DFT results

At the LDA level, marcasite-type RuP2 in Pnnm, #58 (uniaxially strained by +2% along [100]) shows a hole effective mass (harmonic mean over directions) of 0.250 m0, a strain-induced change in total energy of 6.057 meV atom⁻¹ and a uniaxial stress σ (positive in tension) of 6.826 GPa.

At the PBEsol level, calcite-type InBO3 ((10-10)-plane biaxial strain: -3%) shows a hole effective mass (harmonic mean over directions) of 1.381 m0, a strain-induced change in total energy of 16.13 meV atom⁻¹ and a mean biaxial stress (tension positive) of -8.063 GPa.